Computed values

HISS predicts that a two-dimensional crystal of CuSO4 in P21/m (2 layers) (remark: not the ground state) has a theoretical electronic band gap of 4.51 eV.

r2SCAN+SOC predicts that LaPdAuGe2 in P4/nmm has a cell volume per atom of 20.1 Å³ per atom.

HSE06 hybrid DFT gives La2Au4GaGe3 in P-4m2 a density of states within about 0.4 eV of the Fermi energy of 0.290 states/eV per atom.

r2SCAN+D3(BJ)-ATM gives the (001) surface of Sr2Pd2In3 in C2/m (13.9 Å film) a workfunction of 3.76 eV.

HISS gives a two-dimensional crystal of ScI3 in R-3 (1 layer) a theoretical electronic band gap of 3.74 eV.

optB88-vdW predicts that RuRh4Al5(110) in P4/mmm (8.4 Å film) (remark: doubtful: it includes the strain energy of another functional's geometry) has an E_surf of 2.10 J m⁻².

PBEsol+D3 predicts that MgAu2Bi(110) in P4/mmm (4.8 Å film) has a density of states within about 0.2 eV of the Fermi energy of 0.478 states/eV per atom.

r2SCAN meta-GGA predicts that a neutral germanium vacancy defect (3-fold site) in Y3Pt4Ge4 in C2/m (33-atom cell) has a mean radial displacement of the defect's first coordination shell (positive outward) of 0.021 Å and a largest atomic shift in the host crystal of 0.123 Å.

GGA-PBEsol predicts that a slab model of the (110) surface of WMoGe4 (about 9 Å thick, with V for the outermost Mo) has a density of states within about 0.2 eV of the Fermi energy of 0.723 states/eV per atom, a spin polarisation of the electronic states near the Fermi level of -12.99 % and a maximum site-projected spin moment of 1.258 μ_B.

GGA-PBEsol predicts that a neutral O interstitial in Ba3Bi4O12 in Im-3 (38-atom cell, from the pure elements) has a formation enthalpy of 1.03 eV.

HSE06 hybrid DFT gives a neutral Ga-on-In antisite (site 1 of 2) in In3Ga2N5 in Imm2 (30-atom cell, from the pure elements) (remark: doubtful: it includes the strain energy of another functional's geometry) a formation enthalpy of -1.09 eV.

GGA-PBEsol predicts that neutral molybdenum on the silicon site (next to 1 Mo, 5 Si and 4 Zr) in Zr2MoSi6 in C222 (36-atom cell, from the pure elements) has a formation enthalpy of 2.55 eV.